Calculations on cleavage along a (111) plane doped with Ag at Cu sites in copper (No. 225) (6.03 Ag atoms/nm² (1 per 3 primitive surface cells), charge-neutral supercell, cleaved between atomic layers 2.06 Å apart) with DFT-r2SCAN yield a traction (at a rigid opening of 0.25 Å) of 16.1 GPa, a traction (at a rigid opening of 0.45 Å) of 19.0 GPa, a traction (at a rigid opening of 0.65 Å) of 18.2 GPa, a traction (at a rigid opening of 0.9 Å) of 15.4 GPa, a traction (at a rigid opening of 1.4 Å) of 9.12 GPa and a traction (at a rigid opening of 2.2 Å) of 3.47 GPa. Calculations on cleavage along a (111) plane doped with Zn at Ir sites in iridium (No. 225) (3.91 Zn atoms/nm² (1 per 4 primitive surface cells), charge-neutral supercell, cleaved between atomic layers 2.22 Å apart) with DFT-r2SCAN yield a traction (at a rigid opening of 0.25 Å) of 34.5 GPa, a traction (at a rigid opening of 0.45 Å) of 40.1 GPa, a traction (at a rigid opening of 0.65 Å) of 37.3 GPa, a traction (at a rigid opening of 0.9 Å) of 29.7 GPa, a traction (at a rigid opening of 1.4 Å) of 15.3 GPa and a traction (at a rigid opening of 2.2 Å) of 4.54 GPa.